First-principles data

Formula  Symmetry  System  Theory  Remark  Result
MnP-type CrP  -  -  PBEsol  -  mean density of states in a window of roughly ±0.2 eV centred on E$_{F}$ 0.885 states/eV per atom
(11-20)-oriented L11 NiCu surface  No. 166  5.0 Å film  r2SCAN  doubtful  mean density of states in a window of roughly ±0.2 eV centred on E$_{F}$ 1.282 states/eV per atom
(110)-oriented cubic Hg$_{2}$LaMg surface  No. 225  10.5 Å film  PBE  -  mean density of states in a window of roughly ±0.2 eV centred on E$_{F}$ 0.578 states/eV per atom
(100)-oriented tetragonal NiIrLaAs$_{2}$ surface  No. 129  4.4 Å film  r2SCAN  -  mean density of states in a window of roughly ±0.2 eV centred on E$_{F}$ 0.508 states/eV per atom
HfCd  -  (110) film, about 9 Å thick ({100} on the underlying cubic axes), with Tl for the outermost Cd  PBEsol  -  mean density of states in a window of roughly ±0.2 eV centred on E$_{F}$ 0.919 states/eV per atom
(100)-oriented orthorhombic IrSi surface  -  8.3 Å film  PBEsol  -  mean density of states in a window of roughly ±0.2 eV centred on E$_{F}$ 0.616 states/eV per atom
tetragonal Zr$_{2}$N  No. 136  -  PBE  -  mean density of states in a window of roughly ±0.2 eV centred on E$_{F}$ 0.509 states/eV per atom
orthorhombic ordered PtGe$_{0.5}$Si$_{0.5}$  No. 31  -  PW91  -  mean density of states in a window of roughly ±0.2 eV centred on E$_{F}$ 0.235 states/eV per atom
(100)-oriented tetragonal rutile VO$_{2}$ surface  -  11.3 Å film  r2SCAN  -  mean density of states in a window of roughly ±0.2 eV centred on E$_{F}$ 0.597 states/eV per atom
NbSnS4  C2/m  sheet, 2 layers  LDA  -  mean density of states in a window of roughly ±0.2 eV centred on E$_{F}$ 0.433 states/eV per atom
(110)-oriented orthorhombic MoW$_{2}$ surface  No. 67  6.4 Å film  r2SCAN  -  mean density of states in a window of roughly ±0.2 eV centred on E$_{F}$ 0.885 states/eV per atom
GeO$_{2}$  -  (001)-oriented slab, about 7 Å thick, with Nb for the outermost Ge  PBE  -  mean density of states in a window of roughly ±0.2 eV centred on E$_{F}$ 0.353 states/eV per atom
(010)-oriented h-Al$_{2}$Ti surface  -  18.1 Å film  LDA  -  mean density of states in a window of roughly ±0.2 eV centred on E$_{F}$ 0.460 states/eV per atom
(10-11)-oriented trigonal Ge$_{2}$Sn surface  No. 164  7.0 Å film, hydrogen-capped  PBE  -  mean density of states in a window of roughly ±0.2 eV centred on E$_{F}$ 0.041 states/eV per atom
(010)-oriented orthorhombic ordered BaGe$_{0.5}$Si$_{0.5}$ surface  No. 38  5.0 Å film  PBEsol  -  mean density of states in a window of roughly ±0.2 eV centred on E$_{F}$ 1.177 states/eV per atom
(010)-oriented Co2Si-type Ni$_{2}$Ge surface  -  3.8 Å film  PBEsol  -  mean density of states in a window of roughly ±0.2 eV centred on E$_{F}$ 1.120 states/eV per atom
HgSr  -  (110)-oriented slab, about 8 Å thick, with Lu for the outermost Sr  PBE  doubtful  mean density of states in a window of roughly ±0.2 eV centred on E$_{F}$ 0.931 states/eV per atom
(010)-oriented orthorhombic ordered Ta$_{0.5}$Nb$_{0.5}$B surface  No. 38  9.8 Å film  LDA  -  mean density of states in a window of roughly ±0.2 eV centred on E$_{F}$ 0.502 states/eV per atom
Co2ZrSi2  I4/mmm  (100) surface, 5.6 Å film  revPBE  -  mean density of states in a window of roughly ±0.2 eV centred on E$_{F}$ 1.054 states/eV per atom
D022 VAl3  I4/mmm  (100) surface, 9.4 Å film  r2SCAN  -  mean density of states in a window of roughly ±0.2 eV centred on E$_{F}$ 0.557 states/eV per atom
PtFe$_{3}$  -  (111)-oriented slab, about 9 Å thick, with Mn for the outermost Fe  PBE  -  mean density of states in a window of roughly ±0.2 eV centred on E$_{F}$ 1.122 states/eV per atom; spin polarization near the Fermi level -57.82 %; largest single-site spin moment (m$_{max}$) 3.508 μB
Pb  -  (0001)-oriented slab, about 12 Å thick  PBE  -  mean density of states in a window of roughly ±0.2 eV centred on E$_{F}$ 0.505 states/eV per atom
(11-20)-oriented hexagonal AlTi surface  No. 187  7.2 Å film  PBEsol  -  mean density of states in a window of roughly ±0.2 eV centred on E$_{F}$ 0.904 states/eV per atom
(11-20)-oriented AlB2-type ZrB$_{2}$ surface  -  7.8 Å film  r2SCAN  doubtful: the k-mesh, or the interpolation on it, may be too coarse  mean density of states in a window of roughly ±0.2 eV centred on E$_{F}$ 0.375 states/eV per atom
1T-TiTe$_{2}$  No. 164  two-dimensional (2D) nanosheet, 3 layers  r2SCAN+D3(BJ)  -  mean density of states in a window of roughly ±0.2 eV centred on E$_{F}$ 0.396 states/eV per atom
(100)-oriented orthorhombic VZrSi$_{2}$ surface  No. 31  7.3 Å film  PBE  -  mean density of states in a window of roughly ±0.2 eV centred on E$_{F}$ 0.840 states/eV per atom
rhombohedral ordered CdS$_{0.5}$Se$_{0.5}$  No. 166  -  PBE  doubtful  mean density of states in a window of roughly ±0.2 eV centred on E$_{F}$ 0.108 states/eV per atom
(001)-oriented bct In surface  -  11.2 Å film  PBEsol  doubtful  mean density of states in a window of roughly ±0.2 eV centred on E$_{F}$ 0.495 states/eV per atom
(10-10)-oriented trigonal MoVN$_{2}$ surface  No. 164  9.6 Å film  r2SCAN  -  mean density of states in a window of roughly ±0.2 eV centred on E$_{F}$ 0.480 states/eV per atom
rhombohedral NbSSe  No. 160  -  optB88-vdW  -  mean density of states in a window of roughly ±0.2 eV centred on E$_{F}$ 0.900 states/eV per atom; Fermi-surface average of v$_{F}$ 2.284 10⁵ m/s
TiMoC  P3m1  (11-20) surface, 4.5 Å film  RPBE  -  mean density of states in a window of roughly ±0.2 eV centred on E$_{F}$ 0.846 states/eV per atom
(110)-oriented cubic CoMoSi surface  No. 216  9.8 Å film  PBEsol  doubtful  mean density of states in a window of roughly ±0.2 eV centred on E$_{F}$ 0.625 states/eV per atom